Pb₃Se₂Te [C2/m], biaxial ε∥ = +2%, (001) plane by GGA-PBE -> E_strain 5.658 meV atom⁻¹, half-trace of the in-plane stress tensor (compression negative) 1.402 GPa
Ta₂O₅ [Cmmm], biaxial ε∥ = +1%, (001) plane by GGA-PBEsol (remark: doubtful) -> E_strain 4.634 meV atom⁻¹
LiNaSb₂F₁₂ [R3̄m], (101̄0) in-plane biaxial strain of +1.6%, no out-of-plane cell relaxation by GGA-PBE -> E_strain 0.484 meV atom⁻¹, half-trace of the in-plane stress tensor (compression negative) 0.826 GPa
Ti₄Ca₂SrBaO₁₂ [I4/mmm], (001) in-plane biaxial strain of +3%, no out-of-plane cell relaxation by r²SCAN -> E_strain 27.73 meV atom⁻¹, half-trace of the in-plane stress tensor (compression negative) 11.49 GPa
TiZrBa₂O₆ [P4/mmm], uniaxially strained by -1.2% along [110] by MACE-MPA-0+D3(BJ) (machine-learned potential) -> E_strain 1.549 meV atom⁻¹, longitudinal stress in uniaxial tension (+) or compression (−) -2.963 GPa
sillimanite (Al₂SiO₅) [Pnma], biaxial ε∥ = +3%, (100) plane by SevenNet-0 (machine-learned potential) -> E_strain 16.71 meV atom⁻¹, half-trace of the in-plane stress tensor (compression negative) 8.157 GPa
Al₂FeLa₃O₉ [P4/mmm], biaxial ε∥ = -3.6%, (001) plane by PET-OMat-S (machine-learned potential) -> E_strain 36.59 meV atom⁻¹, half-trace of the in-plane stress tensor (compression negative) -15.89 GPa
SiGe [P3m1], +1% uniaxial strain along [1-100] by Tersoff (force field) -> E_strain 0.961 meV atom⁻¹, longitudinal stress in uniaxial tension (+) or compression (−) 1.446 GPa